Calculated properties

We ran PBEsol on HSE06 geometries on an O vacancy (charge +2; 6.5 Å into the amorphous InGa3Zn2O8 from the interface; nearest its centre are O at 1.5 Å, Ga at 2.0 Å and In at 2.4 Å) in a stack of amorphous InGa$_3$Zn$_2$O$_8$ with an amorphous Al$_2$O$_3$ overlayer (remark: atoms' shifts narrowly missed their lab check; one small model of the interface; includes a wider rearrangement of the stack; atoms move off their sites) and found that its defect-induced ΔE$_B$(O 1s) (initial state, one atom 2.9 Å from the defect center, higher of 2 distinct values there) is 1.15 eV, its defect-induced O 1s BE shift in the initial-state approximation (one atom, 3.0 Å from the defect center) is 0.39 eV, its defect-induced Ga 2p BE shift in the initial-state approximation (one atom, 3.1 Å from the defect center) is 0.40 eV, its defect-induced In 3d BE shift in the initial-state approximation (one atom, 3.3 Å from the defect center) is 0.30 eV, its defect-induced O 1s BE shift in the initial-state approximation (one atom, 3.3 Å from the defect center) is 0.94 eV and its defect-induced ΔE$_B$(O 1s) (initial state, one atom 3.4 Å from the defect center, lower of 2 distinct values there) is 0.40 eV. We ran HSE06 hybrid DFT on nitrogen vacancy near the interface of (1$\bar{1}$00)-oriented GaN with SiO$_2$ (0.5 angstroms inside the GaN from interface 1, at a site with 3 Ga and 1 Si bonds) (remark: one site in one model; the carrier is trapped on other atoms nearby; this method missed its lab check) and found that its 69Ga isotropic hyperfine interaction at the main spin-bearing atom, charge state 0 is 3633.2 MHz. When the gas-phase oxidative addition RhCp(CO) + HF → RhHCpF(CO) is calculated with transition-state theory with Eckart tunneling on PW6B95-D3(BJ)//ωB97X-D3(BJ) (remark: the same calculation in ωB97M-V missed its lab check on rates; may be far slower at low pressure), the log10 k$_{HPL}$ at 100 °C (k in cm³/molecule/s) is -15.3, the log10 k$_{HPL}$ at 200 °C (k in cm³/molecule/s) is -14.9, the log10 k$_{HPL}$ at 300 °C (k in cm³/molecule/s) is -14.6 and the log10 k$_{HPL}$ at 400 °C (k in cm³/molecule/s) is -14.4. We ran r2SCAN+rVV10 on the etch step (*CH2)SiF3 + HF(g) + H2O(g) → *CH3 + H2O(g) + SiF4(g) (HF breaking the last Si-C back bond, with H2O as the proton's relay) on α-cristobalite SiO2(101) with 4.9 single silanols per nm² (1.63 nm² cell) and found that its newly formed C–H bond distance in the product state is 1.09 Å. We ran rev-vdW-DF2//r2SCAN+rVV10 on dicobalt hexacarbonyl tert-butylacetylene adsorbed on bare hexagonal La2O3(0001) (coverage 0.83 per nm², intact) (remark: not checked against measurements) and found that its E$_{ads}$ (negative for stable adsorption) is -1.24 eV. We ran r2SCAN on r2SCAN+rVV10 geometries on an O atom (bonded to C, and to Cu of the surface; accepting an H bond from O) of intact adsorbed 2,2,6,6-tetramethyl-3,5-heptanedione (enol) on bare Cu(111) (coverage 0.67 per nm²) and found that its Bader atomic charge q(O) in the electronic ground state is -1.21 e, its Bader charge of O with the core hole (hole charge included) is -0.77 e and its ΔN$_{Bader}$ of the adsorbate (core-hole state minus ground state, overestimates charge transfer) is 0.65. We ran PBEsol on rescaled r2SCAN geometries on chlorine trapped by the palladium vacancy in Pd$_2$Si (No. 189) (lowest inequivalent Pd site, Cl nearest neighbours: 6 Pd, 5 Si, host Si off lattice sites, including creation of the vacancy, HCl as Cl source (H$_2$ given off), removed Pd relative to pure Pd) (remark: not checked against measurements) and found that its energy of solution ΔE$_{sol}$ (ZPE not included) is 3.67 eV and its solution energy including r2SCAN zero-point energy is 3.66 eV. When interstitial Ni in diamond-cubic Ge (Fd-3m) (neutral) is calculated with HSE06 (partly with r2SCAN force constants) + T-matrix (remark: not checked against measurements; rough, as an atom is too loosely held to be harmonic), the lowest resonant phonon-scattering frequency, sharp or broad, from the scattering phase shifts is 1.6 THz.